Simulation summary

Substitutional Ca on the Pt site in delafossite CoPtO2 (with 14.3% calcium) was studied in r2SCAN meta-GGA, where its near-Fermi-level density of states (DOS, window half-width ≈ 0.4 eV) equals 0.122 states/eV per atom. Substitutional Cu on the Mn site in MnB (manganese monoboride) in Cmcm, orthorhombic (substitution level 1/12) was studied in HISS (remark: doubtful: it relaxed to a cell whose proportions differ from the given one's by over 8%), where its near-Fermi-level density of states (DOS, window half-width ≈ 0.4 eV) equals 0.186 states/eV per atom, its spin polarisation near the Fermi level equals -9.33 %, its total spin magnetic moment of the cell equals 42.32 Bohr magnetons and its largest atomic spin magnetic moment equals 3.996 Bohr magnetons. LaCrCl3F3 in Fmm2 was studied in PBEsol+U, where its magnetic moment equals 0.4 μ_B/atom. Within r2SCAN+D3(BJ), In2ScY2 in P4/mbm, tetragonal is found to have a ΔHf of -0.6 eV atom⁻¹. The (10-10) surface plane of PbZnF6 in R-3, rhombohedral (film 7.6 angstroms in thickness) was studied in sX-LDA (remark: doubtful: it includes the strain energy of another functional's geometry), where its specific surface energy equals 0.8 J m⁻². Al3PtW2 in R-3m, rhombohedral was studied in r2SCAN meta-GGA, where its near-Fermi-level density of states (DOS, window half-width ≈ 0.4 eV) equals 0.380 states/eV per atom, its polycrystalline shear modulus in the Voigt-Reuss-Hill approximation equals 131.1 GPa, its E_Hill equals 325.7 GPa, its elastic stiffness coefficient c11 equals 364.4 GPa, its elastic stiffness coefficient c12 equals 113.3 GPa and its elastic stiffness coefficient c13 equals 116.8 GPa. The (11-20) surface plane of NbNiP2 in P6_3/mmc, hexagonal (film 8.4 angstroms in thickness) was studied in HSE12, where its theoretical energy gap equals 0.0 eV. Fe7PtNi6 in P4/mmm was studied in TASK, where its near-Fermi-level density of states (DOS, window half-width ≈ 0.4 eV) equals 0.627 states/eV per atom, its spin polarisation near the Fermi level equals -56.72 % and its largest atomic spin magnetic moment equals 3.102 Bohr magnetons. Li at a substitutional site in Fe (iron) in Fm-3m, cubic (substitution level 1/27) was studied in TM (remark: doubtful: the cells may be in different spin or electronic states, so their differences needn't come from the stated change), where its total spin magnetic moment of the cell equals 26.58 Bohr magnetons. The (010) surface plane of Ti3Zr2Ge4 in P2_1/c, monoclinic (film 6.9 angstroms in thickness) was studied in HSE06 hybrid DFT, where its near-Fermi-level density of states (DOS, window half-width ≈ 0.2 eV) equals 0.562 states/eV per atom. A neutral missing Hf atom (8-fold site) in InRh4Hf3 in R-3m, rhombohedral (32-atom host supercell) was studied in r2SCAN meta-GGA, where its near-Fermi-level density of states (DOS, window half-width ≈ 0.4 eV) equals 0.650 states/eV per atom. Sc2TiMnSi2 in P-4m2 was studied in MVS (remark: doubtful), where its near-Fermi-level density of states (DOS, window half-width ≈ 0.4 eV) equals 0.649 states/eV per atom, its spin polarisation near the Fermi level equals -12.50 % and its largest atomic spin magnetic moment equals 3.224 Bohr magnetons.